Calculated properties

CoNi2B (Cmcm); DFT (r2SCAN); normalized volume derivative of the magnetic moment, (V/M)(dM/dV): 1.01; bulk modulus −V(∂P/∂V): 232 GPa